DFT results

amorphous InGaZnO$_4$ cooled from the melt at 270 K/ps, O atom (bonded to 2 In and 1 Ga; 3.77 Å from the defect) at interstitial H (charge +1; as a hydroxyl; nearest metals Ga at 2.4 Å, In at 2.6 Å, In at 2.8 Å, Zn at 2.9 Å and Ga at 3.1 Å); LAK on r2SCAN geometries (remark: such values missed their lab check; a learned potential made the glass); ¹⁷O quadrupolar coupling constant C_Q: 4.05 MHz